First-principles data

CaMgAg₂ in No. 225, (110) surface | RPBE | RPBE energy barrier for dissociative chemisorption of NH₃(g) 0.84 eV | dissociation barrier of adsorbed NH₃ (RPBE) 1.41 eV | DFT-RPBE transition state energy for dissociative chemisorption of NH₃ 0.84 eV | DFT-RPBE adsorption energy E_ad of molecularly adsorbed NH₃ -0.57 eV | E_ads(dissociated NH₃, adjacent fragments, RPBE) 0.01 eV
BaLaGe in No. 62, (101) surface | RPBE | RPBE energy barrier for dissociative chemisorption of NH₃(g) 0.28 eV | dissociation barrier of adsorbed NH₃ (RPBE) 0.78 eV | DFT-RPBE transition state energy for dissociative chemisorption of NH₃ 0.28 eV | DFT-RPBE adsorption energy E_ad of molecularly adsorbed NH₃ -0.50 eV | E_ads(dissociated NH₃, adjacent fragments, RPBE) -1.99 eV
PrZrGe in No. 139, (001) surface | RPBE (remark: on (001), nearest to Ge and Pr) | RPBE energy barrier for dissociative chemisorption of NH₃(g) 0.49 eV | dissociation barrier of adsorbed NH₃ (RPBE) 1.00 eV | DFT-RPBE transition state energy for dissociative chemisorption of NH₃ 0.49 eV
LaAgSi in No. 189, (112̄1) surface | RPBE | RPBE energy barrier for dissociative chemisorption of NH₃(g) 0.19 eV | dissociation barrier of adsorbed NH₃ (RPBE) 0.80 eV | DFT-RPBE transition state energy for dissociative chemisorption of NH₃ 0.19 eV | DFT-RPBE adsorption energy E_ad of molecularly adsorbed NH₃ -0.61 eV | E_ads(dissociated NH₃, adjacent fragments, RPBE) -1.12 eV
NaLi₄ in No. 139, (001) surface | RPBE | RPBE energy barrier for dissociative chemisorption of NH₃(g) 0.69 eV | dissociation barrier of adsorbed NH₃ (RPBE) 1.19 eV | DFT-RPBE transition state energy for dissociative chemisorption of NH₃ 0.69 eV | DFT-RPBE adsorption energy E_ad of molecularly adsorbed NH₃ -0.50 eV | E_ads(dissociated NH₃, adjacent fragments, RPBE) -1.18 eV
NaSrMgAg in P4/nmm, (001) surface | RPBE | RPBE energy barrier for dissociative chemisorption of NH₃(g) 0.65 eV | dissociation barrier of adsorbed NH₃ (RPBE) 1.14 eV | DFT-RPBE transition state energy for dissociative chemisorption of NH₃ 0.65 eV | DFT-RPBE adsorption energy E_ad of molecularly adsorbed NH₃ -0.49 eV | E_ads(dissociated NH₃, adjacent fragments, RPBE) -0.72 eV
TmScBC2 in I4mm, (110) surface | RPBE | RPBE energy barrier for dissociative chemisorption of NH₃(g) 0.00 eV | dissociation barrier of adsorbed NH₃ (RPBE) 0.56 eV | DFT-RPBE transition state energy for dissociative chemisorption of NH₃ -0.08 eV | DFT-RPBE adsorption energy E_ad of molecularly adsorbed NH₃ -0.64 eV | E_ads(dissociated NH₃, adjacent fragments, RPBE) -1.39 eV
SrAlSi in No. 187, (0001) surface | RPBE | RPBE energy barrier for dissociative chemisorption of NH₃(g) 0.41 eV | dissociation barrier of adsorbed NH₃ (RPBE) 1.11 eV | DFT-RPBE transition state energy for dissociative chemisorption of NH₃ 0.41 eV | DFT-RPBE adsorption energy E_ad of molecularly adsorbed NH₃ -0.70 eV | E_ads(dissociated NH₃, adjacent fragments, RPBE) 0.08 eV